DFT results

CCHC on Ir(111) was studied in rev-vdW-DF2, where its minimum bond length from adsorbed-species carbon to surface iridium equals 1.99 angstrom, its longest C–C bond in the adsorbed species equals 1.48 angstrom and its intra-adsorbate C–H bond length equals 1.09 angstrom.